r²SCAN gives an O atom (bonded to 2 In and 2 Zn; 2.96 Å from the defect) at interstitial H (charge -1; as H on metal; nearest metals Zn at 1.6 Å, Zn at 1.7 Å, Ga at 2.7 Å, Zn at 3.1 Å and In at 3.1 Å) in InGaZnO4 in a low-density amorphous state at 5.24 g/cm³ (remark: such values missed their lab check; a learned potential made the glass; usually not the lowest form at this charge) a nuclear quadrupole coupling constant C_Q of ¹⁷O of -3.39 MHz and an EFG asymmetry parameter η of 0.72.